formula, symmetry, system, method, remark, result
Hf4Zr2TiN7, R3m, -, PET-OMat-S (machine-learned potential), -, bulk modulus B 244 GPa
δ-Pd2Al3, -, "point defect Zr_{Al} (6-fold site), 11.1% Zr doping", PBEsol, -, N(E) within ~0.4 eV of E_F 0.329 states/eV per atom
ordered In0.75Al0.25Sb, P3m1, "(11-20) face, thickness t = 11.3 Å", rVV10, -, ionization potential (IP) 4.8 eV
PVS4, C2/m, "isolated sheet, 2 layers thick", HSE12s, doubtful, ionization potential (IP) 6.6 eV